HSE run on Ag4Zn4Al3GaTe12 (P1) finished: energy relative to the composition-weighted average of AgZnGaTe₃ and AgZnAlTe₃ in their Cm forms = 0.095 meV per atom